Computed values

Crystal & Case & Theory & Remark & Result \\
\hline
amorphous TiO2 & reaction Ti-O + NH3 → Ti-NH2 + H-O of one molecule with one Ti-O bond, at one 1.92 Å bond picked for a low transition state, with the attacked Ti bonded to 5 O, and the leaving O to 3 Ti at angles of 105° and 114° to the bond & PBE0-D3(BJ) on r2SCAN+rVV10 geometries & a learned potential made the glass & calculated band gap E$_{g}$ at Γ of the pristine host (no molecule present) 4.96 eV; calculated zone-centre energy gap of the cell before the neighbouring molecule reacts 4.94 eV \\
a-Ta$_{2}$O$_{5}$ & reaction Ta-O + H2 → Ta-H + H-O of one molecule with one Ta-O bond, at one 2.02 Å bond picked as typical, with the attacked Ta bonded to 6 O, and the leaving O to 2 Ta at an angle of 167° to the bond & PBE0-D3(BJ) on r2SCAN+rVV10 geometries & a learned potential made the glass; reducing the cations instead may be far more favourable; the attacked bond doesn't fully break & calculated Γ-point band gap of the product supercell 5.47 eV \\
amorphous SiO2 with one OH group to six Si (modelled as Si36O75H6) & reaction Si-OH + HCl → Si-Cl + H2O of one molecule with one Si-OH bond, at one 1.61 Å bond picked for a low transition state, with the attacked Si bonded to 4 O, and the leaving O to 1 H and 1 Si at an angle of 125° to the bond & PBE0-D3(BJ) on r2SCAN+rVV10 geometries & the glass is a bond-switching model; the highest of 2 saddles & calculated zone-centre energy gap of the cell at the reaction's saddle point 6.43 eV \\
silicon-rich hydrogenated amorphous silicon nitride (SiN:H) with 13% H (modelled as Si52N56H16) & reaction Si-Si + HF → Si-F + H-Si of one molecule with one Si-Si bond, at one 2.6 Å bond picked for a low transition state, with the attacked Si bonded to 2 N and 2 Si, and the leaving Si to 1 N and 3 Si at angles of 109°, 112° and 126° to the bond & PBE0-D3(BJ) on r2SCAN+rVV10 geometries & the glass is a bond-switching model & calculated band gap E$_{g}$ at Γ of the pristine host (no molecule present) 4.08 eV; calculated zone-centre energy gap of the cell before the neighbouring molecule reacts 4.07 eV; calculated zone-centre energy gap of the cell at the reaction's saddle point 4.00 eV; calculated Γ-point band gap of the product supercell 4.23 eV \\